First-principles data

SiH(NMe2)3 adsorbed on aminated monoclinic HfO2(001), with 3.8 bridging NH2 and 3.8 bridging OH per nm², non-dissociative adsorption, θ = 0.95 nm⁻²
functional: r2SCAN+rVV10
remark: the surface is metastable, as it has a lower form
shortest H(adsorbate)-Hf(surface) bond length: 2.45 Å
largest change in Si-H bond length on adsorption: 0.014 Å